{"compound": "BaI2(100)/KF(100) junction", "method": "r2SCAN+rVV10", "work of separation W_sep [J/m²]": 0.133, "shortest nearest-neighbour distance across the interface [angstrom]": 3.41, "interface dipole potential [eV]": 0.222}
{"compound": "Ir(001) deposited on LaOBr(001) (matlockite structure)", "method": "r2SCAN+rVV10", "remark": "this method failed a lab check: a work of adhesion's change between two substrates", "work of separation W_sep [J/m²]": 0.720, "work of adhesion (limited to the metal's work of cohesion) [J/m²]": 0.717, "contact angle [deg]": 143}
{"compound": "Hg2GeSe4(001)/BaSnO3(100) junction", "method": "r2SCAN+rVV10", "work of separation W_sep [J/m²]": 0.747, "shortest nearest-neighbour distance across the interface [angstrom]": 2.25, "interface dipole potential [eV]": -0.0479}
{"compound": "In(101)/FeCo(110) junction", "method": "r2SCAN+rVV10", "work of separation W_sep [J/m²]": 2.49, "shortest nearest-neighbour distance across the interface [angstrom]": 2.55, "contact potential difference [eV]": -0.986}